orthorhombic Ga1 La1 Rh1 (space group No. 62) | DFT (PBE) | formation energy: -0.8 eV/atom
CeB6 (space group Pm-3m), no spin | r2SCAN meta-GGA | formation energy: -0.6 eV/atom [measured: CeB6 (Pm-3m): formation enthalpy = -81 kcal/mol (298 K)]
tetragonal Ga3 Mn1 Ti4 (space group No. 140) | r2SCAN meta-GGA | formation energy: -0.5 eV/atom
rhombohedral B1 Be4 N1 O4 (space group No. 160) | DFT (PBE) | formation energy: -2.4 eV/atom
cubic Au1 Mn1 Zn2 (space group No. 225) | r2SCAN meta-GGA | formation energy: -0.2 eV/atom
tetragonal Ca1 Li1 P1 (space group No. 129) | LAK | formation energy: -1.1 eV/atom
hexagonal Cl2 H1 La1 (space group No. 194) | r2SCAN+rVV10 | formation energy: -2.2 eV/atom
rhombohedral Ag1 Lu1 S2 (space group No. 166) | r2SCAN meta-GGA | formation energy: -1.5 eV/atom